- hexagonal La₂O₃ [P3̄m1, #164], La-site Ge, each chemical potential set to the energy per atom of the pure element: rev-vdW-DF2 with HSE06 band edges (remark: not checked against measurements) formation energy with Fermi level in mid gap 5.42 eV, most stable charge with Fermi level in mid gap 1 e
- PtSi (102) surface [Pnma, #62], outer planes as cut: Si/Si/Pt/Si at depths of 0.0/0.1/0.3/0.4 Å, axes: 5.7 × 3.6 × 6.0 Å: r2SCAN+rVV10//rev-vdW-DF2 (remark: not checked against measurements) work function 5.13 eV [experiment: PtSi (Pnma): work function = 5.4 eV (approximate mid-value of reported values)]
- N DB with two Si back bonds near the Si₂N₂O/(001) Si interface, 4.6 Å into the amorphous Si2N2O from interface 1, total charge 0, reaction: N-H + H′2 → N-H′ + HH′: r2SCAN (remark: one path at one site in one model; more than one step, with one saddle converged; only H's modes are counted; not checked against measurements) zero-point correction to the forward barrier (with hydrogen) -0.102 eV, zero-point correction to the forward barrier (with deuterium) -0.072 eV, zero-point correction to the reverse barrier (with hydrogen) -0.101 eV, zero-point correction to the reverse barrier (with deuterium) -0.072 eV, zero-point correction to the reaction energy (with hydrogen) -0.001 eV, zero-point correction to the reaction energy (with deuterium) 0.000 eV
- amorphous Si3N4 with 4.3 NH2 and 4.3 NH per nm², Mo(CO)6 adsorbed on a full inhibitor layer of butylamine (bound by BuNH2 → C4H11N*; 1.7 per nm²), less one molecule per cell,, 1.16 nm² cell: transition-state theory on rev-vdW-DF2//r2SCAN+rVV10 (remark: not checked against measurements; one patch of a glass that a learned potential made; the slab has a lower form; with estimated vibrations) Arrhenius activation energy of molecular desorption (250 °C) 0.36 eV, log10 of the rate constant of molecular desorption in s⁻¹ (150 °C) 12.1, log10 of the rate constant of molecular desorption in s⁻¹ (250 °C) 13.0
- corundum (Al₂O₃), Al-site Ge, charge -2, spin 1/2, about C3 symmetry, nucleus: O with 3 Al at 1.78 to 1.86 Å, 2.73 Å from the atom with the most spin, mean of 3 alike: r2SCAN on HSE06 geometries (remark: this charge is never the stable one; in a test radical the isotropic part was over 25% off the all-electron value) isotropic ¹⁷O hyperfine coupling a -36.1 MHz, axial ¹⁷O hyperfine coupling b (A∥ = a + 2b) -4.92 MHz
- gaseous SnH(thf), name: hydrido(tetrahydrofuran)tin: ωB97M-V//ωB97X-D3(BJ) (remark: not checked against measurements) adiabatic electron affinity (the anion is in loosely held pieces) 0.83 eV
- process e⁻ + SnH₃(SH) → SnH₃⁻ + SH (DEA, gas phase): r2SCAN-D4//ωB97X-D3(BJ) (remark: not checked against measurements) thermochemical threshold energy at 0 K 1.15 eV
- non-crystalline In–Ga–Zn oxide with [In]:[Ga]:[Zn] = 1:1:4, O atom (bonded to 1 Ga and 3 Zn; to 1 Ga and 2 Zn without the defect; 3.07 Å from the defect) at an O vacancy (charge 0; the missing O was bonded to 1 In, 1 Ga and 1 Zn; nearest metals Ga at 1.4 Å, Zn at 1.5 Å, In at 2.8 Å, Ga at 3.3 Å and Zn at 3.5 Å): r2SCAN (remark: not checked against measurements; a learned potential made the glass; with the core hole its sign may differ) initial-state O 1s binding-energy shift (relative to its element's mean in the defect-free film) 0.25 eV, initial-state O 1s binding-energy shift (relative to the same atom without the defect) 0.33 eV
- non-crystalline In–Ga–Zn oxide with [In]:[Ga]:[Zn] = 2:1:2, O vacancy holding one H (charge 0; as H on metal; the missing O was bonded to 1 In, 1 Ga and 1 Zn; nearest metals Ga at 1.8 Å, Zn at 1.9 Å, In at 2.7 Å, Zn at 3.0 Å and Zn at 3.3 Å): HSE06 on r2SCAN geometries (remark: not checked against measurements; a learned potential made the glass; it may ionize in a larger cell; this form is never the stable one in HSE06) standard deviation of the whole ESR pattern from In, Ga and H hyperfine splittings 718.4 mT, standard deviation of the whole ESR pattern from In, Ga and H hyperfine splittings (without the nucleus that adds most) 22.0 mT, participation ratio of the spin (as a share of a cell of about 160 atoms) 0.025
- BaCu₈P₄ [I4/m, #87], geometry optimized at the r²SCAN level: HSE06 + Boltzmann transport with a constant mean free path (remark: the same calculation in r2SCAN missed its lab check; so anisotropic that a polycrystal's value can lie far from the mean) apparent carrier density from the size of the mean Hall coefficient at 295 K 1.44 ×10²² cm⁻³, Hall mobility at 295 K per nm of mean free path 2.00 cm²/(V s)
- α-cristobalite SiO2(101) with 4.9 single silanols per nm², Si atom (in C3H7O2Si; bonded to O and 2 C, and to O of the surface) of the adsorbed product of the step O-SiMe2(NMe2)* + HCOOH → O-SiMe2(O2CH)* + HNMe2 (earlier: SiMe2(NMe2)2 binds at O-H and loses NMe2 as HNMe2), coverage 0.61 per nm²: HSE06 ΔSCF on r2SCAN+rVV10 geometries (remark: not checked against measurements; the product may have lower forms) core-level Si 2p3/2 binding-energy shift (relative to Si bonded to 2 N and 2 C in gaseous SiMe2(NMe2)2) 1.96 eV
- CaNiGa₂ [Cmcm, #63], relaxed using the r2SCAN functional, a the shortest axis and b the longest: HSE06 ballistic conductance per area (across the (001) plane) 0.681 ×10¹⁵ S/m², ballistic conductance per area (across the (100) plane) 0.601 ×10¹⁵ S/m², ballistic conductance per area (across the (010) plane) 0.427 ×10¹⁵ S/m², ballistic conductance per area (across the (110) plane) 0.592 ×10¹⁵ S/m², ballistic conductance per area (across the (101) plane) 0.625 ×10¹⁵ S/m², ballistic conductance per area (across the (011) plane) 0.638 ×10¹⁵ S/m²